Simulation summary

According to PBEsol on HSE06 geometries, the Oᵢ–S_O pair in quartz (SiO₂) (#154) (charge -1, spin 1/2, about C1 symmetry, nucleus: S with 1 Si at 2.09 Å and 1 O at 2.40 Å, part of the defect and with the most spin) (remark: this charge is never the stable one; the isotropic part lacks core polarization) has a ³³S Fermi contact hyperfine coupling of 12.4 MHz and a ³³S axial hyperfine coupling constant b (where A∥ = a + 2b) of 71.0 MHz.
At the r2SCAN molecular dynamics level, the recoil ejection of S from the surface of initially clean Mo(100) surface with S at a coverage of 7.6 × 10¹⁴ cm⁻² (kick along the outward normal to the S atom, which has 5 S-Mo bonds to the surface and is outermost, 0.79 nm² cell at 0 K, one trajectory after a recoil of 5.938 eV) shows a height gained by the sulfur atom after 9 fs of 0.52 Å, a height gained by the sulfur atom after 19.42 fs of 1.06 Å, a height gained by the sulfur atom after 32.62 fs of 1.58 Å, a height gained by the sulfur atom after 47.56 fs of 2.02 Å, a height gained by the sulfur atom after 71.45 fs of 2.54 Å and a height gained by the sulfur atom after 101.17 fs of 3.05 Å.
At the DD-r2SCAN level, the V_O–Zr_Ga pair in monoclinic Ga₂O₃ (on the Ga site with 6 O neighbours at a mean 2.00 Å and the O site with 4 Ga neighbours at a mean 2.01 Å, net spin 1 μB at charge +2 and 0 μB at charge +1, in a metastable form at charge +2 and +1) (remark: one charge is never the lowest (negative U); the pair isn't bound at some charges; such values missed their lab check) shows a vertical transition energy for radiative electron capture, initial charge state +2 of 1.14 eV and a vertical photoionization energy for electron emission from charge state +1 of 3.72 eV.
At the LAK on r2SCAN geometries level, an In atom (bonded to 6 O at 2.13 to 2.42 Å) in In-Ga-Zn oxide (amorphous, 10:1:1 metal atomic ratio) (defect-free, quenched sample 6) (remark: such values missed their lab check, which had only other elements; a learned potential made the glass) shows a ¹¹⁵In quadrupolar coupling constant C_Q of -177 MHz.
According to r2SCAN, the Hᵢ–Ta_Hf pair in HfZrO₄ (#7) (an ordered alloy, in its lowest form at each charge) (remark: the supercell may bias an open shell's anisotropy; not checked against measurements) has a sensitivity of the defect formation energy to biaxial tensile strain in the (001) plane, charge state -1, electron chemical potential at the VBM of 54 meV/% and a first derivative of the defect formation energy with respect to tensile strain, [100] uniaxial stress, q = -1, Fermi level pinned at the top of the valence band of 46 meV/%.
At the LAK on r2SCAN geometries level, an O atom (bonded to 3 Ga at 1.86 to 2.32 Å) in amorphous indium gallium oxide with an atomic In:Ga ratio of 1:5 (defect-free, quenched sample 5) (remark: such values missed their lab check; a learned potential made the glass; the sign means little, as η is near 1) shows a C_Q(¹⁷O) of 4.74 MHz.
According to HSE06 at r2SCAN's lattice, the P_Si–F_O pair in zircon-type HfSiO₄ (charge -4, C1 symmetry, local vibrational mode: the 3rd highest of 3, mostly of atoms other than the defect's P and F, in a phonon gap) (remark: its lab check passed, but had no case like this; may lie within the host's longitudinal optical band) has a harmonic vibrational wavenumber of 705 1/cm.
At the rev-vdW-DF2 level, the reaction Al(CH₃CH(CH₂)CH₃)3* → Al(CH₃CH(CH₂)CH₃)2* + CH₃CH(CH₂)CH₃* on Al-terminated RuAl(100) (remark: this method missed its lab check) shows an E_a from the adsorbed reactant of 0.71 eV.
According to HSE06, substitutional F on the Se site in a freestanding puckered SnSe monolayer (remark: such sites, shapes and spins missed their lab check) has a μ_spin, net, at charge -1 of 0.0 μ_B, a d_min(F–Sn) in charge state -1 of 2.04 Å, a Bader (QTAIM) charge of the F atom, q = -1 of -0.83 e, a μ_spin, net, at charge -2 of 1 μ_B, a d_min(F–Sn) in charge state -2 of 2.14 Å and a Bader (QTAIM) charge of the F atom, q = -2 of -0.82 e.
According to r2SCAN, Si at the Σ19 (331)[1-10] symmetric tilt grain boundary in fcc Al (one solute atom per 0.87 nm²) (remark: only its sign was checked against measurements) has a solute-induced change in the work of separation per solute atom in the Rice-Wang model, solute staying where cleavage leaves it (negative = embrittling) of 0.06 eV and a ΔW_sep per unit area, no solute redistribution after cleavage of 0.01 J/m².
At the PBEsol level, the band of the bend of OH bonded to Ga (mixed with the bend of OH bonded to two Zn; one mode per cell) at the reacting site before the step O-SiH3* + H2O → O-SiH2(OH)* + H2 (earlier: SiH3(NiPr2) binds at O-H and loses NiPr2 as HNiPr2) on OH-terminated amorphous InGaZnO₄ (6.9 OH nm⁻²) (1.2 nm² cell) (remark: such values missed their lab check in r2SCAN+rVV10; one small patch, and a learned potential made the glass) shows an ω_harm of 826 1/cm.
According to PBEsol, the band of the Hf-O stretch of OH bonded to three Hf (one mode per cell) at the reacting site after the step O-H* + HfCl4 → O-HfCl3* + HCl on hydroxylated monoclinic HfO₂(001) (bridging OH density 7.6 nm⁻²) (1.1 nm² cell) (remark: not checked against measurements; the product may have lower forms; less sure, as it couples to atoms that were held; rough, from few k-points) has an absolute IR intensity A per cell (E ∥ surface, both directions summed) of 98 km/mol.